DFT results

According to r²SCAN+U, TbCrO3 (Pnma) has a highest phonon frequency of 711 cm-1, a mean phonon frequency of 363 cm-1, a Debye temperature of the mean phonon frequency of 697 K, a widest phonon gap of 89 cm-1, a zero point energy of 67.5 meV/atom and an isochoric specific heat at 298 K of 0.366 J/(g K).